Within ωB97X-D3(BJ), the TS of the addition reaction RuO4(g) + H2(g) → RuO2(OH)2(g) (singlet PES) is found to have an imag. freq. (abs. value) of 1040 cm^-1 and a Hirshfeld group charge Q of the atoms originating from the first reactant of -0.06 e.
the transition structure for IrHCl4 formation from IrCl3 and HCl by gas-phase oxidative addition (via the spin-triplet route) was studied in ωB97X-D3(BJ), where its imag. freq. (abs. value) equals 750 cm^-1, its Hirshfeld group charge Q of the atoms originating from the first reactant equals 0.00 e and its net unpaired spin population on the atoms from the first reactant equals 2.01.
Within ωB97X-D3(BJ), the transition state of the gas-phase oxidative addition Ru(cymene) + H2O → RuH(cymene)(OH) (singlet path; cymene: p-cymene) is found to have an imag. freq. (abs. value) of 1173 cm^-1 and a Hirshfeld group charge Q of the atoms originating from the first reactant of 0.14 e.
the transition state of the gas-phase ligand exchange MoO2F2 + SiH3N(CH3)2 → MoO2(N(CH3)2)F + SiH3F (singlet PES) was studied in ωB97X-D3(BJ), where its imag. freq. (abs. value) equals 157 cm^-1 and its Hirshfeld group charge Q of the atoms originating from the first reactant equals -0.10 e.
the MoO2F2 + CH3OH → MoO2(CH3O)F + HF protolysis transition state in the gas phase (singlet PES) was studied in ωB97X-D3(BJ), where its imag. freq. (abs. value) equals 495 cm^-1 and its Hirshfeld group charge Q of the atoms originating from the first reactant equals -0.09 e.
Within ωB97X-D3(BJ), the transition state of the gas-phase protolysis SiH2Cl2 + HCOOH → SiHCl2OCHO + H2 (singlet path) is found to have an imag. freq. (abs. value) of 924 cm^-1, a length of the extra silicon-hydrogen bond connecting the two reaction partners of 2.26 Å, a Mayer bond index of the additional Si–H bond joining the two reactants of 0.14 and a Hirshfeld group charge Q of the atoms originating from the first reactant of -0.15 e.
the transition state of the gas-phase reaction Ru(tmm)(CO)2 + Si(NH2)(OSiH3)3 → RuH(NHSi(OSiH3)3)(tmm)(CO)2 (singlet path; second reactant: a molecular model of an amino group on oxide; surface modeled: silicon oxynitride; tmm: trimethylenemethane) was studied in ωB97X-D3(BJ), where its imag. freq. (abs. value) equals 733 cm^-1, its length of the extra carbon-hydrogen bond connecting the two reaction partners equals 1.82 Å, its Mayer bond index of the additional C–H bond joining the two reactants equals 0.18 and its Hirshfeld group charge Q of the atoms originating from the first reactant equals 0.30 e.
the transition state of the gas-phase reaction Hf(CH3O)(MeCp)2(CH3) + Si(NH2)4 → Hf(CH3O)(MeCp)2(NH2) + Si(CH3)(NH2)3 (singlet path; second reactant: a molecular model of an amino group; surface modeled: silicon nitride) was studied in ωB97X-D3(BJ) (remark: another of the model's groups binds in the highest saddle, which may lie too low), where its imag. freq. (abs. value) equals 184 cm^-1, its length of the extra hafnium-silicon bond connecting the two reaction partners equals 3.02 Å, its Mayer bond index of the additional Hf–Si bond joining the two reactants equals 0.16, its length of the extra hafnium-nitrogen bond connecting the two reaction partners equals 2.62 Å, its Mayer bond index of the additional Hf–N bond joining the two reactants equals 0.33 and its Hirshfeld group charge Q of the atoms originating from the first reactant equals -0.16 e.
Within ωB97X-D3(BJ), the transition state of the gas-phase oxidative addition IrCl(CO)2 + SiH2Cl2 → Ir(SiH2Cl)Cl2(CO)2 (singlet path) is found to have an imag. freq. (abs. value) of 84 cm^-1 and a Hirshfeld group charge Q of the atoms originating from the first reactant of 0.00 e.
Within ωB97X-D3(BJ), the TS for the homogeneous vapor-phase exchange of ligands that converts WF6 and SiH(CH3)3 into WHF5 and SiF(CH3)3 (singlet PES) is found to have an imag. freq. (abs. value) of 168 cm^-1, a length of the extra tungsten-silicon bond connecting the two reaction partners of 3.10 Å, a Mayer bond index of the additional W–Si bond joining the two reactants of 0.15 and a Hirshfeld group charge Q of the atoms originating from the first reactant of -0.18 e.
Within ωB97X-D3(BJ), the transition state of the gas-phase addition MoO2Cl2 + HCl → MoO(OH)Cl3 (singlet path) is found to have an imag. freq. (abs. value) of 918 cm^-1 and a Hirshfeld group charge Q of the atoms originating from the first reactant of 0.17 e.
the transition structure for CoH(CH3O)(CO)2(NO) formation from Co(CO)2(NO) and CH3OH by gas-phase oxidative addition (singlet PES) was studied in ωB97X-D3(BJ) (remark: spin-contaminated), where its imag. freq. (abs. value) equals 857 cm^-1, its Hirshfeld group charge Q of the atoms originating from the first reactant equals 0.22 e and its magnitude of the net spin population on the first reactant's atoms equals 0.07.
Within ωB97X-D3(BJ), the transition state of the gas-phase protolysis Rh(acac)(cod) + HI → Rh(cod)I + Hacac (singlet path; Hacac: acetylacetone (enol), acac: acetylacetonate, cod: 1,5-cyclooctadiene) is found to have an imag. freq. (abs. value) of 30 cm^-1 and a Hirshfeld group charge Q of the atoms originating from the first reactant of 0.35 e.
the transition state of the gas-phase ligand exchange WF6 + Al(C2H5)3 → W(C2H5)F5 + Al(C2H5)2F (singlet path) was studied in ωB97X-D3(BJ), where its imag. freq. (abs. value) equals 130 cm^-1 and its Hirshfeld group charge Q of the atoms originating from the first reactant equals 0.20 e.
Within ωB97X-D3(BJ), the transition structure for the gas-phase insertion reaction between SiH2I2 and SiCl2 to give SiH2ISiCl2I (singlet PES) is found to have an imag. freq. (abs. value) of 178 cm^-1 and a Hirshfeld group charge Q of the atoms originating from the first reactant of 0.05 e.
the transition state of the gas-phase oxidative addition WCp2 + H2 → WH2Cp2 (via the spin-triplet route) was studied in ωB97X-D3(BJ), where its imag. freq. (abs. value) equals 330 cm^-1, its Hirshfeld group charge Q of the atoms originating from the first reactant equals 0.00 e and its net unpaired spin population on the atoms from the first reactant equals 1.93.
the saddle point for the gas-phase BCl3 + SiH4 → BCl2SiH3 + HCl silylation reaction (singlet PES) was studied in ωB97X-D3(BJ), where its imag. freq. (abs. value) equals 902 cm^-1, its length of the extra boron-hydrogen bond connecting the two reaction partners equals 1.45 Å, its Mayer bond index of the additional B–H bond joining the two reactants equals 0.22 and its Hirshfeld group charge Q of the atoms originating from the first reactant equals -0.17 e.
Within ωB97X-D3(BJ), the transition state of the gas-phase oxidative addition Co(CO)3 + N2H4 → Co(NH2)2(CO)3 (doublet path) is found to have an imag. freq. (abs. value) of 2144 cm^-1, a Hirshfeld group charge Q of the atoms originating from the first reactant of -0.14 e and a net unpaired spin population on the atoms from the first reactant of 0.52.
the transition state of the gas-phase ligand exchange Ga(CH3)3 + SiH3N(CH3)2 → Ga(N(CH3)2)(CH3)2 + SiH3CH3 (singlet PES) was studied in ωB97X-D3(BJ), where its imag. freq. (abs. value) equals 312 cm^-1, its length of the extra gallium-silicon bond connecting the two reaction partners equals 2.86 Å, its Mayer bond index of the additional Ga–Si bond joining the two reactants equals 0.13 and its Hirshfeld group charge Q of the atoms originating from the first reactant equals 0.05 e.
the TS for the homogeneous vapor-phase exchange of ligands that converts MoOCl4 and Si2H6 into MoH(O)Cl3 and SiH3SiH2Cl (singlet PES) was studied in ωB97X-D3(BJ), where its imag. freq. (abs. value) equals 158 cm^-1, its length of the extra molybdenum-silicon bond connecting the two reaction partners equals 3.11 Å, its Mayer bond index of the additional Mo–Si bond joining the two reactants equals 0.25 and its Hirshfeld group charge Q of the atoms originating from the first reactant equals 0.01 e.
the transition structure for MoH(NH2)I4 formation from MoI4 and NH3 by gas-phase oxidative addition (singlet PES) was studied in ωB97X-D3(BJ), where its imag. freq. (abs. value) equals 1177 cm^-1 and its Hirshfeld group charge Q of the atoms originating from the first reactant equals -0.04 e.
Within ωB97X-D3(BJ), the transition state of the gas-phase abstraction GeCl4 + CH3 → GeCl3 + CH3Cl (doublet path) is found to have an imag. freq. (abs. value) of 484 cm^-1, a Hirshfeld group charge Q of the atoms originating from the first reactant of -0.11 e and a net unpaired spin population on the atoms from the first reactant of 0.54.
the transition state of the gas-phase reaction WF6 + SiH3OSiOSiH3 → W(SiF(OSiH3)2)F5 (singlet path; second reactant: a molecular model of a twofold Si, which is a silylene; surface modeled: silica) was studied in ωB97X-D3(BJ), where its imag. freq. (abs. value) equals 70 cm^-1 and its Hirshfeld group charge Q of the atoms originating from the first reactant equals -0.35 e.
Within ωB97X-D3(BJ), the TS for the homogeneous vapor-phase exchange of ligands that converts MoF6 and AlH3 into MoHF5 and AlH2F (elementary reaction 2 of 2 in the spin-singlet route) is found to have an imag. freq. (abs. value) of 165 cm^-1, a length of the extra molybdenum-aluminum bond connecting the two reaction partners of 3.09 Å, a Mayer bond index of the additional Mo–Al bond joining the two reactants of 0.14 and a Hirshfeld group charge Q of the atoms originating from the first reactant of -0.18 e.